DFT results

- GaAs, Cu_{Ga}–V_{As} center, charge -1, atom: Cu with 3 As at 2.30 to 2.31 Å, part of the defect: r2SCAN ΔSCF (remark: such values missed their lab check, which had only other elements; one k-point can split like atoms by about 0.3 eV) Cu 2p core-level binding energy shift relative to substitutional Cu on the Ga site in charge state -2 0.41 eV, initial-state contribution to the Cu 2p core-level shift relative to substitutional Cu on the Ga site in charge state -2 0.11 eV, final-state screening term in ΔE_B(Cu 2p) relative to Cu_Ga(q = -2) 0.30 eV